We ran r2SCAN on the point defect V_N⁰ in cubic Zr4CN3 [Pm-3m, No. 221] (32-atom supercell, referenced to the pure elements) (remark: doubtful: it includes the strain energy of another functional's geometry) and found that its E_form is 3.90 eV. Experimentally, Au (fcc, Fm-3m) has a vacancy formation energy of 0.95 eV. When the point defect V_Au⁰ in tetragonal Au [I4/mmm, No. 139] ((001) biaxial strain ε = +1.6%, 27-atom cell, relative to the pure elements) is calculated with PBEsol, the E_form is 0.55 eV. When the point defect Si_In⁰ in thortveitite-type In2Si2O7 (33-atom supercell, referenced to the pure elements) is calculated with SCAN (remark: doubtful: it includes the strain energy of another functional's geometry), the E_form is 0.84 eV. We ran LDA on the point defect V_Tl⁰ in trigonal TlAlPAs [P3m1, No. 156] (36-atom supercell, referenced to the pure elements) (remark: doubtful: it includes the strain energy of another functional's geometry) and found that its E_form is 1.30 eV. When the point defect V_Pt⁰ (next to 1 Ge, 6 Pt and 3 Si) in monoclinic ordered Pt2Ge0.25Si0.75 [P2/m, No. 10] (24-atom supercell, referenced to the pure elements) is calculated with PET-OMat-S (machine-learned potential), the E_form is 1.44 eV. When the point defect Bi_Sn⁰ in hexagonal Cu2SnBi [P-6m2, No. 187] (32-atom supercell, referenced to the pure elements) is calculated with SCAN (remark: doubtful: it includes the strain energy of another functional's geometry), the E_form is 0.25 eV. When a neutral Se-on-Sb antisite (site 2 of 4) in Sb4Te5Se [P1] (30-atom cell, from the pure elements) is calculated with PBE+D3(BJ), the E_form is 1.05 eV. We ran PBE on the point defect V_Nb⁰ (next to 2 Ge and 8 Si) in monoclinic NbWGeSi3 [Pm, No. 6] (24-atom supercell, referenced to the pure elements) (remark: doubtful: it includes the strain energy of another functional's geometry) and found that its E_form is 3.45 eV. When the point defect V_Ge⁰ in hexagonal ScAuGe [P63mc, No. 186] (36-atom supercell, referenced to the pure elements) is calculated with PBE, the E_form is 2.06 eV. When a neutral Si vacancy (site 4 of 4) in SiGe [P1] (32-atom cell, Ge-rich) is calculated with MACE-MPA-0 (machine-learned potential), the E_form is 1.97 eV. We ran PBEsol on the point defect S_Se⁰ in orthorhombic ordered Cd0.5Zn0.5S0.5Se0.5 [Pmc21, No. 26] (32-atom supercell, referenced to the pure elements) and found that its E_form is -0.23 eV. We ran PBEsol on the point defect V_Ti⁰ in Ti2CGe MAX phase (32-atom supercell, referenced to the pure elements) (remark: doubtful) and found that its E_form is 4.94 eV.